First-principles data

With PBEsol on HSE06 geometries, we obtain for Sn on Ga's site next to a vacancy of Ga in wurtzite GaN [P63mc] (charge -1, spin 1/2, about C1 symmetry) a sum of Ga atomic spin populations of 0.01 electrons, a sum of N atomic spin populations of 0.99 electrons and a sum of Sn atomic spin populations of 0.00 electrons.